Task: estimate the PBEsol result for a (100) film of YRu2GeSi (about 8 Å thick, with Fe for the outermost Ru).
Answer: magnetic moment per atom 0.41 μ_B/atom